Computed values

According to transition-state theory on optB88-vdW//r²SCAN+rVV10 (no better than guessing on published processes), the initial uptake of WF6 with no inhibitor on uncovered TiN(100) compared with amorphous SiO2 having an OH density of 4.1 nm⁻² (p_precursor = 10 Pa) (remark: r2SCAN+rVV10 missed its lab check on sticking probabilities; first steps on ideal surfaces, not a film's selectivity; one patch of a glass that a learned potential made; the slab has a lower form; this approach missed its lab check on selectivity; uptake on TiN(100) may be too high) has an orders of magnitude in uptake-rate ratio, TiN(100) over SiO2, at 250 °C of 6.3, an orders of magnitude in uptake-rate ratio, TiN(100) over SiO2, at 400 °C of 6.0 and an orders of magnitude in uptake-rate ratio, TiN(100) over SiO2, at 550 °C of 5.8.